Computed values

r²SCAN with semicore states run on amorphous In-Zn oxide (In:Zn = 5:1), O atom (bonded to 2 In and 2 Zn at 2.03 to 2.25 Å) (the higher in coupling of 2 such), defect-free, quenched sample 5 (remark: such values missed their lab check; a learned potential made the glass) finished: C_Q(¹⁷O) = 3.43 MHz
HSE06 on r²SCAN geometries run on a-GaZnO (Ga:Zn = 1:1), O atom (bonded to 2 Ga and 1 Zn; 2.50 Å from the defect) at interstitial H (charge +1; as a hydroxyl; nearest metals Ga at 2.3 Å, Zn at 2.4 Å, Zn at 2.5 Å, Ga at 2.7 Å and Ga at 2.8 Å) (remark: such values missed their lab check; a learned potential made the glass) finished: C_Q(¹⁷O) = 4.64 MHz